Calculations on orthorhombic CoC4N2H4Cl2 (space group Cmmm) with DFT-r2SCAN yield a ΔEf of -0.25 eV per atom.
Calculations on monoclinic Ga2Mg3Sr (space group C2/m) with DFT-r2SCAN yield a hyperbolic window width ΔE of 0.00 eV, a chroma of 1, a L* value of 82, an a* (redness/greenness) of 1, a CIE 1976 colour parameter b* of -1 and a lowest plasma energy ħω_p over all polarisations of 2.92 eV.
Calculations on AgMg2InS4 (space group Cm) with DFT-HSE06 yield a 300 K lattice thermal conductivity (LTC) along a from the Peierls–Boltzmann equation using HSE06 of 1.73 W/m-K, a lattice thermal conductivity along the b axis at 300 K from the Boltzmann transport equation with HSE06 of 3.28 W/m-K, a κL along c at 300 K (HSE06, phonon BTE) of 2.26 W/m-K, a phonon mean free path at which the normalized cumulative κL reaches 0.5 (BTE with HSE06, T = 300 K) of 10.0 nm, an average isotopically pure lattice thermal conductivity at 300 K (BTE, HSE06) of 2.41 W/m-K and a Γ_4ph/Γ_total of heat-carrying modes (300 K, BTE, HSE06) of 24.3 %.
With DFT-PBEsol, we obtain for tetragonal Al16Pd3Y4 (space group P4/mmm) a ΔEf of -0.58 eV per atom.
With r2SCAN+U, we obtain for natisite-type TiLi2GeO5 a magnetic moment of 0.00 μB per atom.
Calculations on triclinic BiYCaSrO6 (space group P-1) (gap: own, wavelength: 589, thickness: 500) with r2SCAN with independent particles and r2SCAN's gap, where absorption reaches 1 per μm (remark: by direct transitions alone, 0.40 eV above the indirect gap) yield an E(α = 1 μm⁻¹) of 3.15 eV.
Calculations on cubic In7Ca (space group Fm-3m) with DFT-r2SCAN yield a spread of the SC gap Δ(k) over the FS (r2SCAN, incl. any SOC correction) of 26 %, a r2SCAN London penetration depth λL in the clean limit, including any SOC correction of 38 nm, a ξ_clean (r²SCAN, incl. spin-orbit coupling correction, if any) of 124 nm, a λep⟨(ħω)²⟩ in r²SCAN, including any correction for spin–orbit coupling of 73 meV² and an Allen-Dynes logarithmic average frequency ωln (r2SCAN, any SOC correction included) of 5.9 meV.
Calculations on monoclinic Mn5SrBr12 (space group C2/m) with r2SCAN+U+rVV10 (remark: the magnetic order is undecided) yield a magnetic moment of 0.28 μB per atom.